{"formula": "NaGeAs3", "sg": "P21/m", "xc": "r2SCAN with spin–orbit coupling", "r2SCAN gap with SOC [eV]": 0.51}